compound & symmetry & system & theory & result \\
\hline
Cu3Co4Ni5 & Pmm2 & - & PET-OMat-S (machine-learned potential) & lowest zone-center optical phonon frequency (negative if imaginary) 101.7 1/cm \\
Np & P4/nmm & +3.6% biaxial strain in the (001) plane, other dimensions held & SOGGA11 & lowest zone-center optical phonon frequency (negative if imaginary) 56.07 1/cm \\
RuPt4Ni3Si4 & Pm & - & SevenNet-0 (machine-learned potential) & lowest zone-center optical phonon frequency (negative if imaginary) 46.64 1/cm \\
H$_8$NC$_3$Cl & P2$_1$/c, no. 14 & -1.2% strain applied along the [010] axis & PBEsol & lowest zone-center optical phonon frequency (negative if imaginary) 34.04 1/cm; mean electronic dielectric constant ε$_∞$ 2.576; n$_∞$ (orientational average) 1.605 \\
VSn$_3$S$_4$Te$_4$ & C2, no. 5 & - & MACE-MPA-0 (machine-learned potential) & lowest zone-center optical phonon frequency (negative if imaginary) 35.42 1/cm \\
SrLi$_2$Au$_2$Al$_2$ & R$\bar{3}$m, no. 166 & - & PBEsol & lowest zone-center optical phonon frequency (negative if imaginary) 31.76 1/cm \\
Zr$_6$SnBi$_2$ & P$\bar{6}$2m, no. 189 & - & PET-OMat-S (machine-learned potential) & lowest zone-center optical phonon frequency (negative if imaginary) 57.66 1/cm \\
Ti$_2$FeNi$_9$ & P4/mmm, no. 123 & - & MACE-MPA-0 (machine-learned potential) & lowest zone-center optical phonon frequency (negative if imaginary) 110.4 1/cm \\